Simulation summary

BiCl5 [P63/mmc, no. 194] by r2SCAN+D3(BJ) → formation enthalpy -0.63 eV/atom
Pt3TiTa4 [Cmmm, no. 65] by LAK (remark: doubtful: it includes the strain energy of another functional's geometry) → formation enthalpy -0.53 eV/atom
GaCr3C2 [P63/mmc, no. 194] by PET-OMat-S (machine-learned potential) → formation enthalpy -0.11 eV/atom
Ga2Cd [I4/mmm, no. 139] by OFR2 → formation enthalpy 0.11 eV/atom
AlInBaO4 [I4mm, no. 107] by SCAN+rVV10 → formation enthalpy -2.60 eV/atom
antimony(III) telluride [I41md, no. 109] by DFT (PBEsol) → formation enthalpy 0.11 eV/atom; vs experimental value: Sb2Te3 (rhombohedral, R-3m): formation enthalpy -56.5 kJ/mol (298 K)
CuRu4 [I4/m, no. 87] by MACE-MPA-0 (machine-learned potential) → formation enthalpy 0.21 eV/atom
CoMo5 [C2/m, no. 12] by HSE06 hybrid DFT (remark: doubtful: it includes the strain energy of another functional's geometry) → formation enthalpy 0.49 eV/atom
MoMnPt4Al2 [P4mm] by r2SCAN meta-GGA (remark: doubtful: it includes the strain energy of another functional's geometry) → formation enthalpy -0.64 eV/atom
manganese diboride [P6/mmm, no. 191] by DFT-LDA (remark: doubtful: it includes the strain energy of another functional's geometry) → formation enthalpy -0.27 eV/atom; vs experimental value: formation enthalpy -94.2 kJ/mol (298 K)
PbCu4SiS4Se2 [Cm, no. 8] by HSE06 hybrid DFT (remark: doubtful: it includes the strain energy of another functional's geometry) → formation enthalpy -0.39 eV/atom
Sn4Te3Se [Pm-3m, no. 221] by DFT (PBEsol) → formation enthalpy -0.30 eV/atom